{"formula": "AlZn₂IrSc₄", "sg": "R3̄m, no. 166", "xc": "r²SCAN", "remark": "metallic, and in good metals electrons carry most of the heat", "bulk modulus divided by modulus of rigidity": 1.98, "longitudinal elastic wave velocity (v_l) [km s⁻¹]": 5.24, "S-wave velocity V_S [km s⁻¹]": 2.88, "v_m [km s⁻¹]": 3.21, "θ_D [K]": 364, "minimum lattice contribution to the thermal conductivity [W m-1 K-1]": 0.89}
{"formula": "NaAcS₂O₈", "sg": "P1̄, no. 2", "xc": "HSE", "calculated bandgap energy [eV]": 7.8}
{"formula": "In₄ZnPd₅", "sg": "P4/mmm, no. 123", "xc": "r²SCAN", "unscreened plasma frequency [eV]": 6.95, "v_F,rms [×10⁵ m/s]": 9.84, "ρλ [×10⁻¹⁶ Ω m²]": 10.2, "ħω_p,min [eV]": 6.43, "maximum Drude plasma frequency [eV]": 7.19, "resistivity × MFP along the best axis [×10⁻¹⁶ Ω m²]": 9.32}
{"formula": "C₄H₂ClF₆N₃O", "sg": "P1̄, no. 2", "xc": "r²SCAN+rVV10", "electron DOS effective mass [m₀]": 6.7, "effective density of states in the conduction band at 300 K [per cm³]": 4.3e+20, "energy separation between the two lowest conduction bands [eV]": 0.00, "valence-band hole effective mass [m₀]": 49, "m_dh* [m₀]": 21, "effective density of states in the valence band at 300 K [per cm³]": 2.4e+21}
{"formula": "Ga₂TiZr₆", "sg": "P6̄2m, no. 189", "xc": "r²SCAN", "volume per atom [Å³ per atom]": 21}
{"formula": "Hg3CdCl8", "sg": "R-3m", "xc": "r²SCAN+rVV10 shifted to the HSE06 gap", "E_onset (direct absorption, α = 1/μm) [eV]": 3.99, "calculated energy difference ΔE (absorption onset minus band gap) [eV]": 0.58, "E_onset (direct absorption, α = 10/μm) [eV]": 4.57, "direct absorption coefficient at 589 nm [per μm]": 0.00, "ideal solar cell efficiency η (thickness L = 0.5 μm, direct absorption) [%]": 0.2}
{"formula": "Ag₃PO₄", "sg": "Pmn2₁, no. 31", "xc": "r²SCAN", "effective mass of holes in the b direction [m₀]": 1.7, "hole effective mass along the a axis [m₀]": 6.9, "m_h* (∥ c) [m₀]": 18}
{"formula": "CuAgRb₂Cl₆", "sg": "I4/mmm, no. 139", "xc": "r²SCAN+U+rVV10", "volume per atom [Å³ per atom]": 25}
{"formula": "Ag₆Se₂S", "sg": "C2/c, no. 15", "xc": "r²SCAN shifted to the HSE06 gap", "n(589 nm) at 49° from c": 3.16, "refractive index at 589 nm in a direction 37° from the a axis": 3.36, "refractive index n along [010] at λ = 589 nm": 3.48}
{"formula": "Mg₃₀CuBiO₃₂", "sg": "P4/mmm, no. 123", "xc": "r²SCAN", "EFG V_zz (Bi) [×10²¹ V/m²]": 4.85, "EFG asymmetry parameter η at the Bi site": 0.00, "magnitude of e²qQ/h at the Bi site [MHz]": 49.4, "maximum bismuth nuclear quadrupole resonance (NQR) frequency [MHz]": 8.24, "EFG V_zz (Cu) [×10²¹ V/m²]": 0.24, "EFG asymmetry parameter η at the Cu site": 0.00}
{"formula": "AuPdCa₄", "sg": "P4/mmm, no. 123", "xc": "r²SCAN", "interband part of Im ε(ω) at a photon energy of 3 eV": 1.4, "interband part of Im ε(ω) at a photon energy of 5 eV": 3.3}
{"formula": "AlHf₂Si₃", "sg": "Amm2, no. 38", "xc": "r²SCAN", "ρλ along the worst axis [×10⁻¹⁶ Ω m²]": 34.2}